DFT results

lithium cadmium tin sulfide Li2CdSnS4 (space group I-42m), biaxially strained by -1.5% in the (001) plane; PBEsol+D3(BJ); elastic strain energy 1.701 meV/atom; mean in-plane stress σ∥ (positive = tensile) -0.833 GPa
Si2Se3S (space group Fmm2); PBEsol; ΔEf 0.13 eV per atom
tin hafnium oxide SnHfO4 (space group Pmmm), in the SnGeO4 lattice; HSE06; average nearest-neighbor distance 1.968 Å; average nearest-neighbor distance at the 6-coordinate Hf site 1.988 Å
Pt2P3N (space group P2_1); TASK; theoretical electronic band gap 0.40 eV